Computed values

compound & case & functional & remark & result \\
\hline
amorphous In-Ga-Zn-O (In:Ga:Zn = 5:1:3) & Zn atom (bonded to 5 O at 1.89 to 2.32 Å), defect-free, melt-quenched sample 5 & r²SCAN with semicore states & such values missed their lab check; a learned potential made the glass & nuclear quadrupole coupling constant C_Q of ⁶⁷Zn 26.5 MHz \\
reaction MoH2Cp2(g) + 26/3 O3(g) → Mo(s) + 10 CO2(g) + 6 H2O(g) & - & rev-vdW-DF2 & this method missed its lab check, putting depositions too far uphill & ΔE_elec of reaction -66.39 eV; reaction free energy at 200 °C with each gas at 1 bar -70.07 eV; reaction free energy at 300 °C with each gas at 1 bar -70.96 eV; reaction free energy at 400 °C with each gas at 1 bar -71.83 eV \\
bixbyite In₂O₃(111) fluorinated to 10.1 F nm⁻² & etch step *InF3 + *O + HF(g) + H2O(g) → *InF3-F + *O-H + H2O(g) (HF splitting its H-F bond over InF3 and O, with H2O as the proton's relay), at a site with one In that starts bonded to O at 2.09, O at 2.17, O at 2.29, F at 2.11, F at 2.16 and F at 2.24 Å, 1.78 nm² cell & HSE06-D3(BJ)//r²SCAN+rVV10 & not checked against measurements; a surface atom is also pulled from its site; the surface has many forms, and lower ones may exist & net energy change from isolated reactants to isolated products -0.25 eV; reaction energy ΔEr (free reactants to adsorbed products, desorption excluded) -1.19 eV; desorption energy E_des of the volatile product 0.94 eV \\
amorphous In-Ga-Zn-O (In:Ga:Zn = 1:2:1) & H atom (of a hydroxyl; nearest O at 0.984 and 1.85 Å; its O has Ga at 1.89 Å (which has 4 O), Ga at 1.97 Å (5 O)) at interstitial H (charge +1; as a hydroxyl; nearest metals Ga at 2.3 Å, Ga at 2.4 Å, In at 2.8 Å, Ga at 2.9 Å and In at 3.0 Å) & r²SCAN & such values missed their lab check, which had only other elements; a learned potential made the glass; includes a lasting rearrangement of the glass & ²H quadrupole coupling constant C_Q 0.236 MHz; electric-field-gradient (EFG) asymmetry η 0.16 \\